DFT results

Formula	Space group	System	Method	Remark	Result
ThTc₂Si₂	I4/mmm, #139	+0.8% equibiaxial strain in (001)	GGA-PBEsol	doubtful	strain energy per atom 0.756 meV atom⁻¹
Zr2Nb4C3N3	P3m1	-2.4% biaxial strain in the (10-10) plane	SevenNet-0 (machine-learned potential)	-	strain energy per atom 16.68 meV atom⁻¹; ⟨σ∥⟩ (tension positive) -9.553 GPa
InSbTe₃	-	2D sheet, isotropic in-plane strain of +2%	GGA-PBEsol	-	strain energy per atom 5.559 meV atom⁻¹; average in-plane stress σ2D (+ tensile, − compressive) 1.387 N/m
Hg₆SeTe₅	P3m1, #156	[11̄00], [0001] shear strain component = +1.2%	PET-OMat-S (machine-learned potential)	-	strain energy per atom 0.192 meV atom⁻¹; shearing stress 0.148 GPa
SiC₃	R3m, #160	-0.75% equibiaxial strain in (0001)	MEAM (force field)	-	strain energy per atom 1.682 meV atom⁻¹; ⟨σ∥⟩ (tension positive) -5.063 GPa
γ-TeO₂	-	uniaxial [100] strain of +1.6%	GGA-PBE	-	strain energy per atom 0.287 meV atom⁻¹; uniaxial normal stress (compression negative) 0.636 GPa
rutile HfO₂	-	uniaxial [100] strain of +2.4%	GGA-PBE	-	strain energy per atom 2.987 meV atom⁻¹; uniaxial normal stress (compression negative) 3.323 GPa
Ni6GaSn	P-6m2	+3.6% biaxial strain in the (0001) plane	SevenNet-l3i5 (machine-learned potential)	-	strain energy per atom 22.90 meV atom⁻¹; ⟨σ∥⟩ (tension positive) 7.539 GPa
ordered MgSe₀.₂₅Te₀.₇₅	Cm, #8	ε_biax = +3% in the (001) plane, all other strains zero	GGA-PBE	-	strain energy per atom 13.08 meV atom⁻¹; ⟨σ∥⟩ (tension positive) 2.158 GPa
Hg₃Bi₂S₂Cl₈	C2/m, #12	ε_biax = -3% in the (001) plane, all other strains zero	r²SCAN+D3(BJ)	-	strain energy per atom 13.63 meV atom⁻¹; ⟨σ∥⟩ (tension positive) -2.734 GPa
Nb2WMoS6Se2	-	sheet, +0.75% biaxial strain in its plane	PET-OMat-S (machine-learned potential)	-	strain energy per atom 1.365 meV atom⁻¹; average in-plane stress σ2D (+ tensile, − compressive) 0.912 N/m
Ni₄TiGeO₈	F4̄3m, #216	ε_biax = +2.25% in the (111) plane, all other strains zero	rigid-ion Morse (force field)	-	strain energy per atom 13.12 meV atom⁻¹; ⟨σ∥⟩ (tension positive) 8.506 GPa